YPdZn [P-62m]
functional: DFT-r2SCAN
a: 7.263 Å
lattice parameter c: 3.843 Å

(Zn, Zr)-codoped w-AlN with Zn on 4.17% and Zr on 4.17% of cation sites, zero external stress, random alloy modelled by one Al₄₄Zn₂Zr₂N₄₈ SQS
functional: DFT (LDA)
remark: not checked against measurements
lattice constant a: 3.116 Å
lattice constant c: 4.964 Å

sphalerite-type AlN with 12.5% Zn occupancy of the cation sites and a compensating vacancy fraction of 4.17% on the N sites, zero external stress, random alloy modelled by one Al₄₂Zn₆N₄₆ SQS
functional: DFT-PBEsol
remark: not checked against measurements
lattice constant a: 4.416 Å

SrTiO₃/BaTiO₃ superlattice (perovskite structure, (001) orientation), 3 and 1 cation planes in turn, stress-free, space group Pc, pseudocubic axes a ≤ b
functional: DFT-PBEsol
remark: not checked against measurements
a: 3.916 Å
cell parameter along the b axis: 3.916 Å
lattice parameter c: 3.920 Å
volume per formula unit: 60.11 Å3
average bond angle at the anions bridging octahedra: 173.4 deg
max. cell-angle deviation from 90°: 0.1 deg

wurtzite-structure AlN with 16.7% of its cation sites occupied by Lu, zero external stress, random alloy modelled by one Al₄₀Lu₈N₄₈ SQS
functional: DFT-r2SCAN
remark: not checked against measurements
lattice constant a: 3.211 Å
lattice constant c: 5.057 Å

cubic rocksalt (B1) Al₀.₆₇Sc₀.₃₃N with 16.7% yttrium substitution on the cation sublattice, zero external stress, random alloy modelled by one Al₂₄Sc₁₆Y₈N₄₈ SQS
functional: DFT (LDA)
remark: not checked against measurements
lattice constant a: 4.337 Å

zinc blende GaN with Mg on 25% of the cation sites and Zr on 25% of the cation sites, stress-free, one quasi-random Ga24Mg12Zr12N48 cell
functional: DFT-PBEsol
remark: not checked against measurements
lattice constant a: 4.669 Å

8-formula-unit anatase TiO₂ cell containing 2 Sb_Ti and 2 N_O, minimum-energy arrangement among those tried, cell and ions relaxed to zero stress, Pmm2, a ≤ b along the undistorted anatase axes
functional: DFT (LDA)
remark: not checked against measurements
a: 3.746 Å
cell parameter along the b axis: 3.787 Å
lattice parameter c: 9.875 Å
volume per formula unit: 35.02 Å3

zinc blende GaN with Nd on 4.17% of the cation sites, stress-free, one quasi-random Ga46Nd2N48 cell
functional: r2SCAN+rVV10
remark: not checked against measurements
lattice constant a: 4.529 Å

anatase TiO2 with 1 Sr for Ti and 2 Ta for Ti in 16 formula units, lowest arrangement found, stress-free, space group C2, the ideal anatase cell's axes a ≤ b
functional: DFT-PBEsol
remark: not checked against measurements
a: 3.790 Å
cell parameter along the b axis: 3.790 Å
lattice parameter c: 10.121 Å
volume per formula unit: 36.34 Å3
max. cell-angle deviation from 90°: 0.2 deg

wurtzite-structure Al₀.₈₃Sc₀.₁₇N with 4.17% of its cation sites occupied by Lu, zero external stress, random alloy modelled by one Al₃₈Sc₈Lu₂N₄₈ SQS
functional: DFT (LDA)
remark: not checked against measurements
lattice constant a: 3.186 Å
lattice constant c: 4.976 Å

wurtzite-structure Al₀.₈₃Sc₀.₁₇N with 16.7% of its cation sites occupied by Ga, zero external stress, random alloy modelled by one Al₃₂Sc₈Ga₈N₄₈ SQS
functional: DFT-PBEsol
lattice constant a: 3.194 Å
lattice constant c: 5.051 Å

polar orthorhombic (Pca21) ZrO₂ with Al on 3.12% of the cation sites and Ta on 3.12% of the cation sites, zero external stress, random alloy modelled by one Zr₃₀AlTaO₆₄ SQS
functional: DFT-PBEsol
remark: not checked against measurements
lattice constant a: 5.255 Å
unit-cell edge b: 5.033 Å
lattice constant c: 5.058 Å

polar orthorhombic ZrO₂ (space group 29) with cation-site Er at 6.25% and compensating O vacancies on 1.56% of the O sublattice, (001) film, +2% epitaxial strain, one Zr₃₀Er₂O₆₃ SQS supercell
functional: DFT (LDA)
remark: not checked against measurements
lattice constant a: 5.324 Å
unit-cell edge b: 5.131 Å
lattice constant c: 4.990 Å

Pca2_1 Hf₀.₅Zr₀.₅O₂:V with 12.5% V and 3.12% charge-compensating vacancies, both on the cation sublattice, zero external stress, random alloy modelled by one Zr₁₄Hf₁₃V₄O₆₄ SQS
functional: DFT-HSE06
remark: not checked against measurements; the polar phase is strongly distorted
lattice constant a: 5.385 Å
unit-cell edge b: 4.991 Å
lattice constant c: 5.084 Å

wurtzite-structure GaN with 33.3% of its cation sites occupied by Y, (0001) film, -3% epitaxial strain, one Ga₃₂Y₁₆N₄₈ SQS supercell
functional: DFT-r2SCAN
remark: not checked against measurements
lattice constant a: 3.303 Å
lattice constant c: 5.482 Å

(Mg, Zr)-codoped w-GaN with Mg on 8.33% and Zr on 8.33% of cation sites, (0001) film, +2% epitaxial strain, one Ga₄₀Mg₄Zr₄N₄₈ SQS supercell
functional: DFT-PBEsol
remark: not checked against measurements
lattice constant a: 3.301 Å
lattice constant c: 5.131 Å

alloy Al₀.₉₁₇Li₀.₀₈₃ with atoms randomly distributed on an fcc lattice
functional: DFT-r2SCAN
lattice constant a: 3.998 Å
mean nearest-neighbour Al-Al distance: 2.829 Å
mean d(Al-Li): 2.818 Å
mean nearest-neighbour Li-Li distance: 2.824 Å

lutetium-doped AlN, hexagonal BN-like polymorph with planarity enforced, 33.3% cation-site doping, in-plane lattice fixed to that of wurtzite (0001) at +2% biaxial strain, one Al₃₂Lu₁₆N₄₈ special quasirandom structure
functional: DFT (LDA)
remark: not checked against measurements
lattice constant a: 3.356 Å
lattice constant c: 4.507 Å

bulk cubic perovskite SrMoO3, fully relaxed cell
functional: r2SCAN+rVV10
remark: not checked against measurements
lattice constant a: 3.982 Å

wurtzite-structure ZnO with 16.7% of its cation sites occupied by Mg, (0001) film, 0% epitaxial strain, one Zn₄₀Mg₈O₄₈ SQS supercell
functional: r2SCAN+rVV10
remark: not checked against measurements
lattice constant a: 3.232 Å
lattice constant c: 5.180 Å

(Zn, Ti)-codoped w-AlN with Zn on 8.33% and Ti on 8.33% of cation sites, (0001) film, +1% epitaxial strain, one Al₄₀Zn₄Ti₄N₄₈ SQS supercell
functional: r2SCAN+rVV10
remark: not checked against measurements
lattice constant a: 3.169 Å
lattice constant c: 4.952 Å

wurtzite AlN with Sc on 41.7% of the cation sites, (0001) film at 0% biaxial strain, one quasi-random Al28Sc20N48 cell
functional: DFT-PBEsol
remark: not checked against measurements
lattice constant a: 3.318 Å
lattice constant c: 4.929 Å

cubic NaCl-structured Ga₀.₇₅Sc₀.₂₅N with anion-site O (12.5% of anion sites) compensated by cation-site vacancies (4.17% of cation sites), zero external stress, random alloy modelled by one Ga₃₄Sc₁₂N₄₂O₆ SQS
functional: r2SCAN+rVV10
remark: not checked against measurements
lattice constant a: 4.288 Å